* film of orthorhombic Ga (001) on tetragonal SnO (001): r²SCAN+rVV10 with HSE06 band edges (remark: this method failed a lab check: a barrier's change between two metals on one substrate) electron barrier -0.22 eV, hole barrier 0.47 eV
* largely disordered PbW/amorphous Al₂O₃ stack: r²SCAN with HSE06 band edges (remark: a learned potential made the glass; doubtful) hole barrier 4.368 eV
* Bi (0001) on Nb₂O₅ (100): r²SCAN+rVV10 with HSE06 band edges electron barrier 0.32 eV
* crystalline Ta3TiC4 on amorphous HfO2: DFT-r2SCAN (remark: a learned potential made the glass) work function of the parted electrode 3.452 eV, unrelaxed work of separation 1.777 J/m²
* tetragonal ZnSnSb₂ (110)/tetragonal CuInTe₂ (110) stack: r²SCAN+rVV10 with HSE06 band edges (remark: not checked against measurements) valence offset (film less substrate) 0.44 eV, conduction offset (film less substrate) -0.03 eV
* interface of β-Ga₁.₇₅In₀.₂₅O₃ with β-AlGa₀.₅In₀.₅O₃, coherently strained to (001)-oriented β-Ga₂O₃: a dielectric-dependent hybrid + spin-orbit coupling (remark: this method failed a lab check: barrier for holes) hole barrier from the first layer into the second -0.005 eV
* Mo₂C/ZnO (10-10) stack: r²SCAN with HSE06 band edges (remark: this method failed its lab check) electron barrier -0.05 eV, hole barrier 2.55 eV
* ScSe/Ga₂AsSb (001) stack: DFT-r2SCAN interface energy 0.04 J/m²